DFT results

GGA-PBEsol gives a Ge atom occupying a Si lattice site (Ge(Si)) in Fe5B2Si (Fmmm, no. 69) (1 in every 4 substituted) an energy of substitution of 1.00 eV.

rev-vdW-DF2 gives a neutral Hf vacancy in HfTiTe4 (P-3m1) (36-atom cell) a density of states within about 0.4 eV of the Fermi energy of 0.568 states/eV per atom.

r²SCAN+SOC gives a neutral missing Pd atom (v(Pd)) (site 1 of 5) in PtPd12Bi3 (P4/mmm, no. 123) (32-atom supercell, elemental reference states) (remark: doubtful: it includes the strain energy of another functional's geometry) a ΔEf of 1.49 eV.

r2SCAN meta-GGA predicts that a neutral missing Ta atom (v(Ta)) in TiTaGe (I4/mmm, no. 139) (simulation box of 30 atoms) has an average displacement of first-nearest-neighbor atoms away from the defect site of -0.070 Å and a largest displacement of a host atom of 0.258 Å.

GGA-PBEsol predicts that a neutral Ac-on-K antisite (Ac(K)) in KAcSeTe (R3m, no. 160) (simulation box of 28 atoms) (remark: doubtful) has a total magnetization of the cell of 0.191 μ_B and a largest atomic spin magnetic moment of 0.018 μ_B.

rev-vdW-DF2 gives a 2D sheet of LiCdI3 (C2/m, no. 12) (1 layer thick) an E_f of -1.04 eV/atom.

HSE06 hybrid DFT predicts that a neutral Zn interstitial in PdNiZn5 (P4/mmm) (28-atom cell, from the pure elements) (remark: doubtful: it includes the strain energy of another functional's geometry) has a ΔEf of -0.48 eV.

r2SCAN meta-GGA gives Ba4Pb2HfO8 (I4/mmm, no. 139) a directionally averaged hole effective mass (harmonic mean) of 0.392 mₑ.

GGA-PBEsol gives neutral interstitial As (As(i)) in Fr3As (P63/mmc, no. 194) (simulation box of 24 atoms) a density of states within about 0.4 eV of the Fermi energy of 1.036 states/eV per atom.

MACE-MPA-0 (machine-learned potential) predicts that Ag3AuCd2O8 (P-1, no. 2) has a Voigt–Reuss–Hill shear modulus of 35.46 GPa, an E_Hill of 94.38 GPa, a maximum zone-centre vibrational frequency of the computational cell of 542.9 cm^-1, an E_mix (ref. Ag2CdO4 and Au2CdO4, both I41/a) of -3.335 meV per atom, a Poisson's ratio from the Hill-averaged bulk and shear moduli of 0.331 and a longitudinal wave velocity of the polycrystalline aggregate of 4.211 km/s.

GGA-PBEsol gives a (110)-oriented surface of TaCo (Cmcm, no. 63) (slab thickness = 12.7 Å) a workfunction of 4.21 eV.

GW (G₀W₀@r²SCAN) gives a (100)-oriented surface of NaLiTe (P4/nmm, no. 129) (slab thickness = 13.4 Å) a calculated minimum direct band gap of 3.870 eV.

r2SCAN meta-GGA gives Ba4SrAu (P21/m, no. 11) an E_f of -0.23 eV/atom.

r2SCAN meta-GGA gives a (100)-oriented surface of NbMoO4 (I-4m2, no. 119) (slab thickness = 7.9 Å) an average nearest-neighbour interatomic distance of 1.919 Å, a vertical distance between the film's topmost and bottommost nuclei of 7.128 Å and a shortest interatomic distance of 1.833 Å.

r2SCAN meta-GGA gives a (110)-oriented surface of Ti4NbRu5 (P4/mmm, no. 123) (slab thickness = 4.3 Å) a density of states within about 0.2 eV of the Fermi energy of 0.649 states/eV per atom.

r2SCAN meta-GGA predicts that a neutral missing Zn atom (v(Zn)) in Y2CoZn (P4/mmm, no. 123) (32-atom supercell, elemental reference states) has a ΔEf of 1.29 eV.

r2SCAN meta-GGA predicts that a (100)-oriented surface of YNi4Sb2 (P42/mnm, no. 136) (slab thickness = 11.1 Å) (remark: doubtful: the cells may differ in a second way, such as a distortion that only some of them made, so their differences needn't come from the stated change) has a surface formation energy of 1.19 J/m².

HSE06 hybrid DFT gives ZnWS4 (C2/c, no. 15) a calculated E_gap of 0.47 eV.

HSE06 hybrid DFT predicts that an Ag atom occupying a Ni lattice site (Ag(Ni)) in CsCl-type NiAl (1 in every 16 substituted) has a density of states within about 0.4 eV of the Fermi energy of 0.307 states/eV per atom.

r2SCAN meta-GGA predicts that a neutral Li-on-Si antisite in Li2BaSiTe4 (I-42m) (32-atom cell) (remark: doubtful: the moment doesn't fit the electron count, so bands are partly filled on this k-mesh) has a total magnetization of the cell of 2.893 μ_B and a largest atomic spin magnetic moment of 0.286 μ_B.

DFT-LDA gives a neutral missing Sc atom (v(Sc)) (site 2 of 2) in Sc6S5 (C2/m, no. 12) (simulation box of 33 atoms) a density of states within about 0.4 eV of the Fermi energy of 0.490 states/eV per atom.

r2SCAN meta-GGA gives a neutral missing O atom (v(O)) (site 1 of 2) in Nb3WO6 (P1, no. 1) (simulation box of 30 atoms) (remark: doubtful: the cells may differ in a second way, such as a distortion that only some of them made, so their differences needn't come from the stated change) a density of states within about 0.4 eV of the Fermi energy of 0.422 states/eV per atom.

HISS predicts that KMgSbCl6 (P312) has a calculated E_gap of 4.63 eV.

r2SCAN meta-GGA gives the (11-20) surface of CsScS2 (R3m) (13.4 Å film) an ionization potential of 3.97 eV.

MACE-MPA-0 (machine-learned potential) predicts that MgCu2SnSe4 (P-42m, no. 111) has a Voigt–Reuss–Hill shear modulus of 18.27 GPa, an E_Hill of 48.99 GPa, a c11 of 64.03 GPa, a c12 of 44.65 GPa, a c13 of 43.27 GPa and a c33 of 70.55 GPa.

GGA-PBEsol gives Sc6SiS5 (C2/m, no. 12) a density of states within about 0.4 eV of the Fermi energy of 0.426 states/eV per atom.

HSE06 hybrid DFT gives a Te atom occupying an I lattice site (Te(I)) in Mo3S3I (R-3, no. 148) (1 in every 4 substituted) a density of states within about 0.4 eV of the Fermi energy of 0.390 states/eV per atom.

optB88-vdW predicts that an Al atom occupying a Ga lattice site (Al(Ga)) in MgPt5Ga (P4/mmm, no. 123) (1 in every 4 substituted) has a density of states within about 0.4 eV of the Fermi energy of 0.746 states/eV per atom.

r²SCAN+SOC gives Ni8PtSi3 (P1, no. 1) (far configuration) a density of states within about 0.4 eV of the Fermi energy of 0.675 states/eV per atom.

RS-DDH gives a neutral In vacancy in InAsO4 (Cmcm) (36-atom cell) a calculated highest occupied to lowest unoccupied eigenvalue gap of 1.834 eV, a total magnetization of the cell of 3 μ_B and a largest atomic spin magnetic moment of 0.757 μ_B.

PET-OMat-S (machine-learned potential) gives a Cd atom occupying an In lattice site (Cd(In)) (site 1 of 2) in YScInN3 (C2, no. 5) (1 in every 6 substituted) an energy of substitution of 0.99 eV.

r2SCAN meta-GGA predicts that a (100)-oriented surface of CrFe2Rh (I4/mmm, no. 139) (slab thickness = 5.4 Å) (remark: doubtful) has a density of states within about 0.2 eV of the Fermi energy of 0.681 states/eV per atom, a spin polarisation near the Fermi level of -29.88 % and a largest atomic spin magnetic moment of 3.799 μ_B.